crystal & space group & theory & result \\
\hline
Y4C3 & I-43d & r2SCANh & energy of formation -0.4 eV/atom \\
Ga$_2$Al$_2$GeSb$_2$Te & C2 & r2SCAN+rVV10 & bulk modulus 56 GPa \\